* cubic Y₂O₃, vacancy on the O sublattice (VO), total magnetization (μB): 1 for q = +1, 0 for q = 0: DFT-HSE06 charge-state transition level (0/+1) referenced to the VBM 4.18 eV, charge-state transition level (0/+1) under the CBM 1.48 eV
* the aqueous cleavage of the Si-O bond of Si(OSiH3)(OH)2-OSiH3 (a cluster model of SiO2) by acid hydrolysis with H3O⁺, 3 further explicit waters, etchant at 1 mol/L, associative path: ωB97M-V/SMD//B3LYP-D4 (remark: this method missed its lab check; probably too high, as the hydronium must stay beside the bond) E_elec(RC) rel. to isolated reactants -37.8 kJ mol⁻¹, electronic energy change from the separated reactants to the first transition state (forming the Si-O bond) 8.0 kJ mol⁻¹, ΔE_el (separated reactants → INT1 adduct) 2.9 kJ mol⁻¹, ΔE_elec of the H-transfer transition state TS2 vs. separated reactants 14.4 kJ mol⁻¹, INT2 (adduct) electronic energy relative to infinitely separated reactants 8.8 kJ mol⁻¹, ΔE_el(TS3, Si–O cleavage + H transfer) vs. separated reactants 19.2 kJ mol⁻¹
* a-InGaZnO (In:Ga:Zn = 2:1:1), O atom (bonded to 2 In, 1 Ga and 1 Zn; 2.83 Å from the defect) at interstitial H (charge -1; as H on metal; nearest metals Zn at 1.6 Å, In at 1.8 Å, In at 3.2 Å, In at 3.4 Å and Ga at 3.5 Å): DFT-r2SCAN (remark: not checked against measurements; a learned potential made the glass; usually not the lowest form at this charge; includes a lasting rearrangement of the glass; without the cell's charged background, about 0.2 eV higher per unit of positive charge; with the core hole its sign may differ) O 1s binding energy shift in the initial-state approximation, relative to the O mean in the pristine film -0.01 eV, initial-state contribution to the O 1s binding energy shift, referenced to the same atom with no defect present -0.17 eV
* a bilayer of α-In2Se3 (fourfold side down) on α-In2Se3 (fourfold side up) sliding from AcBbA BcCaB to AcBbA CaAbC stacking, at +4% biaxial strain, sites lettered from the bottom, anions in capitals: r2SCAN+rVV10 (remark: not checked against measurements; a change to the β form may be easier than sliding) E_barrier for interlayer sliding 27.34 meV per unit cell, sliding energy barrier per unit area 1.799 meV/Å^2